{"compound": "α-cristobalite SiO2(101) with a single-silanol density of 4.9 nm⁻²", "system": "loss peak (mostly the O-H stretch of OH bonded to Si) in the infrared difference spectrum (after less before, reacting groups only, field normal to the surface, 20 cm-1 line width) of the step O-SiMe3* + MoO2Cl2 → O-MoO2Cl* + SiMe3Cl (earlier: SiMe3(NMe2) binds at O-H and loses NMe2 as HNMe2), supercell cross-section 1.6 nm²", "method": "r2SCAN+rVV10", "remark": "such values missed their lab check in r2SCAN+rVV10; the product may have lower forms", "ω_harm [cm-1]": 3783}